Compound; Space group; System; Method; Remark; Result
TiMn2S6; -; 2D form; PBEsol; -; "density of states within about 0.4 eV of the Fermi level 0.348 states/eV per atom; spin polarisation near the Fermi level -32.06 %; largest spin moment on one atom 2.539 μB"
Zr4P3S; R-3m, no. 166; substitutional Ta impurity at the Zr site (next to 6 P), substituted fraction x = 1/16; PBEsol; doubtful: the cells may differ in a second way, such as a distortion that only some of them made, so their differences needn't come from the stated change; density of states within about 0.4 eV of the Fermi level 0.445 states/eV per atom